Computed values

Cd1 Li4 N2 in R-3m by DFT (PBEsol) -> hole conductivity effective mass (directional harmonic mean) 1.163 m_0, Hill shear modulus 43.96 GPa, isotropic Young's modulus in the Voigt–Reuss–Hill (VRH) scheme 108.3 GPa, elastic modulus C11 122.9 GPa, elastic modulus C12 24.48 GPa